| Crystal | Symmetry | Case | Functional | Ionization energy [eV] |
|---|---|---|---|---|
| orthorhombic Sn$_{4}$OF$_{6}$(001) slab | P2$_{1}$2$_{1}$2$_{1}$, No. 19 | 8.0 Å thick film | TASK | 6.2 |